Simulation summary

Crystal & Symmetry & Case & Theory & Remark & Result \\
\hline
interstitial B at the Σ3 (112)[1-10] symmetric tilt grain boundary in fluorite CoSi2 & - & 0.96 solute atoms per nm² & r2SCAN & - & minimum B-Si distance 2.04 Å; minimum B-Co distance 2.18 Å; Bader charge of the B solute -1.57 e; grain boundary expansion relative to the clean boundary, measured along the boundary normal -0.02 Å \\
interstitial boron impurity at the (101) twin interface in C54 TiSi$_2$ & - & 2.49 solute atoms per nm², with a the shortest axis and c the longest & r2SCAN & the solute's site lies off the boundary plane & minimum B-Si distance 2.00 Å; minimum B-Ti distance 2.47 Å; Bader charge of the B solute -2.39 e; grain boundary expansion relative to the clean boundary, measured along the boundary normal 0.12 Å \\
WSi2 & I4/mmm & B trapped at a vacancy of Si, B next to 5 Si and 5 W & r2SCAN & - & minimum B-Si distance 2.38 Å; minimum B-W distance 2.51 Å; off-centre distance of boron from the closest ideal silicon site (vacated) 0.15 Å \\